We ran DFT-HSE06 on gallium at the carbon position (GaC) in 4H-silicon carbide in P63mc, No. 186 (Wyckoff 2b site, 4-fold coordinated by Si, mean neighbour distance 1.88 Å) and found that its distance between Ga and its nearest neighbor Si in the +2 charge state is 2.26 Å, its off-centre displacement of the Ga atom at charge +2 is 0.01 Å, its distance between Ga and its nearest neighbor Si in the +1 charge state is 2.17 Å, its off-centre displacement of the Ga atom at charge +1 is 0.08 Å, its distance between Ga and its nearest neighbor Si in the 0 charge state is 2.15 Å and its off-centre displacement of the Ga atom at charge 0 is 0.05 Å.
When gallium on a lattice site (GaSi) in diamond cubic silicon in Fd-3m, No. 227 is calculated with DFT-HSE06 (remark: this charge state isn't settled), the distance between Ga and its nearest neighbor Si in the +1 charge state is 2.36 Å and the off-centre displacement of the Ga atom at charge +1 is 0.05 Å.
We ran DD-RSH-CAM on Ga on Ge's site in GeSi3 in P-4m2 (an ordered alloy) and found that its distance between Ga and its nearest neighbor Si in the 0 charge state is 2.39 Å and its off-centre displacement of the Ga atom at charge 0 is 0.02 Å.